First-principles data

1. Nb4Mo2AlBi (space group Pmmm): DFT-HSE06 calculated bandgap 0.00 eV